Computed values

Compound & Symmetry & Case & Method & Result \\
\hline
tetragonal Ge1 Nb1 O6 Sc1 & P4_2nm & Fe_Ge center, 25% Fe & HSE06 & a 4.668 Å; length of lattice vector c 9.077 Å; average distance from the dopant site to its 6 nearest neighbors 1.917 Å; relative variation of the volume per atom 0.643 % \\
tetragonal Cu1 Sb2 Sm1 & P4/nmm & - & PBEsol & a 4.340 Å; length of lattice vector c 9.710 Å; crystal density 8.308 g/cm³; average distance from each atom to its closest neighbor 2.880 Å; shortest interatomic distance 2.630 Å \\
AsP & R-3m & - & r²SCAN+D3(BJ) & a 3.529 Å; length of lattice vector c 22.29 Å; crystal density 4.388 g/cm³; average distance from each atom to its closest neighbor 2.388 Å; average interlayer distance d 3.714 Å \\
HfNiSi & R-3m & - & HSE06 & a 4.084 Å; length of lattice vector c 40.44 Å \\
tetragonal Pd1 Ti1 Zr1 & I4mm & Hf_Ti center, 1 in 9 & r2SCAN & a 3.205 Å; length of lattice vector c 10.63 Å; average distance from the dopant site to its 13 nearest neighbors 3.035 Å; relative variation of the volume per atom 1.020 % \\
V4MoIr5 & P4/mmm & - & r2SCAN & a 2.740 Å; length of lattice vector c 18.45 Å; crystal density 15.11 g/cm³; average distance from each atom to its closest neighbor 2.662 Å; shortest interatomic distance 2.652 Å \\
Hf4IrCo3 & R-3m & - & r2SCAN & a 4.523 Å; length of lattice vector c 22.20 Å \\
phi-AgIn2 & - & Ni_In center, 1 in 16 & r2SCAN & a 6.906 Å; length of lattice vector c 5.611 Å; average distance from the dopant site to its 15 nearest neighbors 3.391 Å; relative variation of the volume per atom -0.807 % \\